Computed values

Nb2VO7 in P21/c by r²SCAN+U+rVV10 → mean atomic volume 11 Å³/atom
TiV$_{2}$In in Fm-3m, No. 225 by r2SCAN → mean atomic volume 17 Å³/atom
YNbF$_{6}$ in P4$_{2}$/mcm, No. 132 by r2SCAN → mean atomic volume 13 Å³/atom
Ta2NiH3 in Cc by r2SCAN → mean atomic volume 9 Å³/atom
LaGeNbSe5 in P4/nmm by r²SCAN+rVV10 → mean atomic volume 26 Å³/atom
SrVO$_{3}$F in Pm, No. 6 by r2SCAN → mean atomic volume 15 Å³/atom
ScZrPt$_{2}$GeAs in P2$_{1}$/m, No. 11 by r²SCAN+D4 → mean atomic volume 17 Å³/atom
NaTh2AgSb2O2 in P-4m2 by r2SCAN → mean atomic volume 21 Å³/atom